Calculated properties

compound & symmetry & method & result \\
\hline
In3AlN4 & R3m & PBEsol & average volume per atom 14.2 A^3/atom \\
ZrCu3S4 & I-42m & optB88-vdW & near-Fermi-level density of states (DOS, window half-width ≈ 0.2 eV) 1.091 states/eV per atom \\